With r2SCAN meta-GGA, we obtain for a Ni<sub>2</sub>Cu<sub>3</sub>(001) slab (C2/m, No. 12) (slab thickness = 12.1 Å) a work function φ of 4.49 eV.
With DFT (PBEsol), we obtain for α-stannous oxide (P4/nmm, No. 129) (remark: doubtful: it includes the strain energy of another functional's geometry) a formation enthalpy of -1.34 eV per atom. In the lab, SnO (P4/nmm) shows a formation enthalpy of -68.4 kcal/mol (single crystal, 298 K).